Computed values

MgAl2O4 (amorphous), one He atom, most stable site in a single supercell, center 2.67 Å from the nearest unperturbed host atom, shortest guest–host distance d(He–O) = 2.69 Å | rev-vdW-DF2 on r²SCAN+rVV10 geometries (remark: not checked against measurements; a learned potential made the glass) | solution energy (from the free gas, negative if bound) 0.06 eV
iridium monosilicide (Pnma), point defect Ti_{Ir}, rich limits from the elemental reference phases or the onset of spontaneous vacancy formation, neglecting secondary compound phases | r²SCAN (remark: not checked against measurements) | solution energy (Ir-rich, Ti from bulk Ti) -0.02 eV | solution energy (Si-rich, Ti from bulk Ti) -1.48 eV